* surface step CHCHCCHCHC* + O* → CCHCHCCHC* + OH* on the (10-11) face of ruthenium: optB88-vdW//rev-vdW-DF2 (remark: the same calculation in rev-vdW-DF2 missed its lab check) activation energy E_a (reference: reactants adsorbed separately) 1.50 eV